DFT results

Crystal, Space group, System, Functional, Remark, Threshold defect concentration (lowering the lattice thermal conductivity at 300 K by 10%) [cm⁻³], Threshold defect concentration (lowering the lattice thermal conductivity at 300 K by 50%) [cm⁻³]
GaInZnO4, "R3m, No. 160", "interstitial aluminum (Al(i)), orientationally averaged, ordered configuration, +3 charge state, without scattering by free carriers", HSE06 (partly with r²SCAN force constants) + T-matrix and Boltzmann transport, "the same calculation in r2SCAN missed its lab check on dopants that give free carriers; the defect's scattering is probably a little low; the real, disordered material conducts heat much less well", 1.1e+19, 2e+20
InAs, -, "molybdenum replacing indium (Mo(In)), charge state +1, 2 unpaired electrons, free-carrier scattering neglected", HSE06 (partly with r²SCAN force constants) + T-matrix and Boltzmann transport, the same calculation in r2SCAN missed its lab check on dopants that give free carriers; the defect's scattering is probably a little low; leaves out scattering by the defect's spin or reorientation, 3e+19, 4.9e+20
zinc-blende AlP, F-43m, "interstitial H, charge -1, no free-carrier scattering", r²SCAN + T-matrix and Boltzmann transport, this method missed its lab check on dopants that give free carriers; the defect's scattering is probably a little low, 3.5e+18, 7.9e+19
3C-SiC, F-43m, "I on C's site, charge +1, no free-carrier scattering", PBEsol (partly with r²SCAN force constants) + T-matrix and Boltzmann transport, "the same calculation in r2SCAN missed its lab check on dopants that give free carriers; the defect's scattering is probably a little low; may not be converged in the phonon mesh; from a small supercell, whose images affect the defect strongly", 2.2e+18, 4e+19
zinc-blende BP, F-43m, "interstitial Mo, neutral", r²SCAN + T-matrix and Boltzmann transport, "this method missed its lab check; may not be converged in the phonon mesh; rough, as an atom is too loosely held to be harmonic", 7.1e+17, 1e+19
α-Ga2O3, "R-3c, No. 167", "interstitial nickel (Ni(i)), orientation-averaged, defect charge +2, spin moment 2 μB, neglecting scattering by free electrons and holes", HSE06 (partly with r²SCAN force constants) + T-matrix and Boltzmann transport, the same calculation in r2SCAN missed its lab check on dopants that give free carriers; the defect's scattering is probably a little low; leaves out scattering by the defect's spin or reorientation, 4.5e+19, 7.9e+20
ZnSe, -, "vacancy on Zn's site, q = -2, without phonon-carrier scattering", r²SCAN + T-matrix and Boltzmann transport, this method missed its lab check on dopants that give free carriers; the defect's scattering is probably a little low; a lower structure may have been missed; this charge state may not be the stable one, 1.2e+19, 2e+20